Computed values

compound; space group; functional; elastic constant C44 [GPa]; VRH Poisson's ratio; isotropic aggregate VP [km/s]; transverse acoustic velocity vT in polycrystalline form [km/s]; Debye temperature (elastic) [K]
Hf2SnSiO8; No. 119; PET-OMat-S (machine-learned potential); 53.05; 0.429; 5.732; 2.022; 297.5